DFT results

diamond-cubic silicon, vacancy-mediated oxygen diffusion on the silicon sublattice, 1- charge state, unpaired electrons: 1; RPA+ on r2SCAN's orbitals (remark: The program warned of excitonic_instability at the lowest form or on the highest hop, so an electronic state may not be the lowest; In HSE06 the form with 3 unpaired electrons is 0.09 eV lower, and its own barrier is 2.28 eV; r2SCAN's gap at that k-point is only 0.46 eV in one structure, and the RPA is unsure at small gaps; The program warned of lost_moment; this method missed its lab check); barrier to long-range migration in 3D 1.56 eV
hexagonal boron nitride, F_i diffusion, 1- charge state; CCSD(T) embedded in RPA+ (remark: this method missed its lab check); diffusion barrier in the (0 0 1) plane 0.49 eV
CaF2, Al migration by the vacancy mechanism, fluorite-type, on Ca's site, paired with a vacancy of Ca, charge -1; r²SCAN (remark: this method missed its lab check); barrier to long-range migration in 3D 1.56 eV
4H-silicon carbide, vacancy-mediated boron diffusion on the carbon sublattice, 1- charge state; RPA+ on r2SCAN's orbitals (remark: this method missed its lab check); diffusion barrier in the (0 0 1) plane 4.16 eV
chalcopyrite magnesium germanium arsenide, Mg_i diffusion, ion charge: 2, path: the easiest; r2SCAN on a learned potential's paths; diffusion energy barrier 0.53 eV
garnet YAG, Ti_i diffusion, 4+ charge state; HSE06 (remark: In r2SCAN a form with the displaced host atom further from the guest, or the host further rearranged, lies up to 0.2 eV below the lowest compact form); E_mig for 3D diffusion 1.53 eV
zinc-blende gallium arsenide, Ca_i diffusion, 2+ charge state; HSE06; barrier to long-range migration in 3D 1.52 eV
monoclinic beryllium diphosphide (BeP2) (space group C2/c), beryllium vacancy hopping, ion charge: 2, path: the easiest; r2SCAN on a learned potential's paths; diffusion energy barrier 2.41 eV
wurtzite aluminum nitride, Pd_i diffusion, neutral charge state; r²SCAN; migration energy in the (0 0 1) plane 1.08 eV; upper bound on the 3D migration barrier 1.91 eV
bixbyite yttrium oxide, Mn_i diffusion, 3+ charge state, unpaired electrons: 4; r²SCAN (remark: r2SCAN's barrier changed by -0.33 eV from the smaller supercell to the larger, so it may not be converged in the cell's size); E_mig for 3D diffusion 0.97 eV
InP, Se migration by the vacancy mechanism, zinc-blende, on P's site, paired with a vacancy of P, charge +2; r²SCAN (remark: The guest and the vacancy have formal charges of one sign, so they may repel, and be kept together only by the definition; this method missed its lab check); barrier to long-range migration in 3D 2.35 eV
wurtzite zinc oxide, vacancy-mediated aluminum diffusion on the zinc sublattice, 1- charge state; r²SCAN; migration energy in the (0 0 1) plane 1.81 eV; highest solute-jump saddle-point energy Esp 1.81 eV; upper bound on the 3D migration barrier 2.30 eV
zinc-blende ZnTe, Mn_i diffusion, 1+ charge state, unpaired electrons: 4; HSE06; E_mig for 3D diffusion 0.48 eV
Al2O3 (space group R-3c), Be migration by the interstitial mechanism, corundum, charge +2; HSE06; E_mig for 3D diffusion 1.68 eV
HfO2, Ti migration by the interstitial mechanism, monoclinic, charge +4; HSE06 (remark: this method missed its lab check); Em along [1 0 1] 2.32 eV
orthorhombic disilicon dinitride oxide, Ni_i diffusion, 1+ charge state, unpaired electrons: 1; r²SCAN (remark: this method missed its lab check); Em along [0 0 1] 0.18 eV